{"formula": "(0 0 1) InMgSr3 surface", "sg": "Cmcm", "case": "t_film = 11.5 Å", "xc": "r2SCAN+SOC", "remark": "doubtful: it includes the strain energy of another functional's geometry", "surface formation energy [J/m2]": 0.5}